First-principles data

Crystal & Space group & Theory & Total energy with respect to the C2 configuration with 56% unlike-atom pairs [meV per atom] \\
\hline
orthorhombic magnesium zinc oxide MgZn2O3 & Imm2, orthorhombic & DFT (PBE) & -0.135 \\